Computed values

| formula | symmetry | case | method | result |
|---|---|---|---|---|
| C14H16CuN6S2 | No. 36 | - | r2SCAN+rVV10 | average volume of copper atoms by Bader partitioning 10.4 Å3; average volume of carbon atoms by Bader partitioning 10.5 Å3; average volume of nitrogen atoms by Bader partitioning 14.5 Å3; average volume of hydrogen atoms by Bader partitioning 6.2 Å3; average volume of sulfur atoms by Bader partitioning 29.3 Å3 |
| KBPO4F | No. 9 | - | r2SCAN | absolute value of eQV_zz/h at the boron nucleus 0.281 MHz; highest B NQR frequency 0.141 MHz; Vzz(P) -4.82 ×10²¹ V/m²; ηQ(P) 0.10; Vzz(F) 14.4 ×10²¹ V/m²; ηQ(F) 0.07 |
| Y3Zr2N4 | No. 164 | - | r2SCAN+rVV10 | Fermi-level DOS projected onto Y 4d orbitals (per eV per Y atom) 0.30; Fermi-level DOS projected onto Zr 4d orbitals (per eV per Zr atom) 0.37; Fermi-level DOS projected onto N 2p orbitals (per eV per N atom) 0.054 |
| In2SiSe3 | No. 2 | - | r2SCAN+rVV10 | elastic tensor component C11 33.0 GPa; elastic tensor component C12 10.8 GPa; elastic tensor component C13 10.9 GPa; elastic tensor component C22 31.9 GPa; elastic tensor component C23 10.9 GPa; elastic tensor component C33 40.5 GPa |
| PbPdP2O7 | Pnma | - | HSE06 | computed direct band gap 2.55 eV; computed band gap in the presence of spin-orbit coupling 2.52 eV; computed lowest direct energy gap with spin–orbit effects 2.53 eV |
| Cs6NiSi2S8 | No. 2 | - | r2SCAN+rVV10 | me* 2.40 m0 |
| HfCrRuAl | No. 216 | - | r2SCAN | energy above the convex hull 0.0 meV per atom; cohesive energy (E_coh) 5.51 eV atom⁻¹; D_calc 9.62 g/cc; formation energy with SOC -0.574 eV atom⁻¹ |
| Cu4MnCl6F | F-43m | - | r2SCAN+U | average volume of copper atoms by Bader partitioning 14.2 Å3; average volume of manganese atoms by Bader partitioning 11.0 Å3; average volume of chlorine atoms by Bader partitioning 27.7 Å3; average volume of fluorine atoms by Bader partitioning 13.4 Å3 |
| TaMoGa | No. 107 | - | r2SCAN | Fermi-level DOS projected onto Ta 5d orbitals (per eV per Ta atom) 0.36; Fermi-level DOS projected onto Mo 4d orbitals (per eV per Mo atom) 0.47; Fermi-level DOS projected onto Ga 4s orbitals (per eV per Ga atom) 0.008; Fermi-level DOS projected onto Ga 4p orbitals (per eV per Ga atom) 0.067 |
| Y4Mg3Co | No. 123 | - | r2SCAN | bare plasma frequency ωpl 3.09 eV; square root of the mean-square Fermi velocity 3.69 ×10⁵ m/s; ρ0λ product 21.7 ×10⁻¹⁶ Ω m²; minimum plasma frequency 2.30 eV; largest principal plasma frequency 3.41 eV; ρ × λ (best axis) 18.6 ×10⁻¹⁶ Ω m² |
| SrIrAl11 | No. 12 | - | r2SCAN | bare plasma frequency ωpl 5.61 eV; square root of the mean-square Fermi velocity 7.90 ×10⁵ m/s; ρ0λ product 13.3 ×10⁻¹⁶ Ω m²; minimum plasma frequency 4.23 eV; largest principal plasma frequency 6.80 eV; ρ × λ (best axis) 9.31 ×10⁻¹⁶ Ω m² |
| Sn6TeSe5 | No. 12 | Mössbauer signal from 119Sn nuclei | r2SCAN+rVV10 | average isomer shift relative to CaSnO3 or SnO2 3.65 mm/s |